Formula & Symmetry & System & Theory & Result \\
\hline
Al2In3AsSb4 & R3m, No. 160 & +1% (10-10) biaxial strain & r2SCAN & mean atomic volume 31.9 Å³/atom \\
Al4PdSi & P4/mmm, No. 123 & - & HSE06 & frequency of the lowest Γ-point optical mode (negative values denote imaginary frequencies) 136.7 cm^-1 \\